DFT results

The ligand transfer O* + Hacnac → O-H* + acnac* (acnac = 4-iminopent-2-en-2-olate), which hands acnac to a top Si atom (originally bonded to 4 O) on amorphous SiO2 with 1.4 free OH per nm² (1.45 nm² cell) was studied in r²SCAN+rVV10 (remark: not checked against measurements; a higher saddle may lie on the way; another Si also takes a fifth neighbour, which the equation doesn't show; one patch of a glass that a learned potential made; the barrier may be largely the molecule's release from another site; the site is in a strained three-membered ring; the surface is metastable, as it has a lower form), where its activation energy Ea, referenced to the adsorbed state equals 2.03 eV, its saddle-point energy relative to the separated reactants equals -0.27 eV and its reverse barrier equals 0.89 eV.